crystal  space group  system  functional  remark  result
cobalt dioxide  C2/m  -  r²SCAN+U  -  stabilization energy of the best altermagnetic state over the best non-altermagnetic state -12.9 meV per magnetic atom
CuAlCr₄S₈ (copper aluminum chromium sulfide)  F4̄3m  (1 1 0) facet  r²SCAN  -  surface energy γ 0.93 J/m2
CuMg₃O₄ (copper magnesium oxide)  I4/mmm  -  r²SCAN  the magnetic order is undecided  magnetic moment 0.12 μ_B/atom
LiFeF₃ (lithium iron fluoride)  Cmc2₁  -  r²SCAN  -  maximum on-site magnetic moment 3.38 μB; saturation magnetic polarisation Js 0.00 T; energy change from FM to the most stable non-FM ordering -18 meV per magnetic atom
Pd3Te4  C2/m  -  optB86b-vdW  -  formation energy -0.33 eV/atom
Ni2SnSi  Pbcm  -  r²SCAN  -  formation energy -0.31 eV/atom
TiMn₂B₄ (titanium manganese boride)  Immm  -  r²SCAN  -  maximum on-site magnetic moment 2.35 μB; saturation magnetic polarisation Js 0.90 T; spin polarization ratio at the Fermi energy (absolute value) 2 %; energy change from FM to the most stable non-FM ordering 24 meV per magnetic atom
K₂CoPt₂S₄ (potassium cobalt platinum sulfide)  C2/m  -  r²SCAN+U  -  modulus of rigidity 9 GPa; Young's modulus (Y) 24 GPa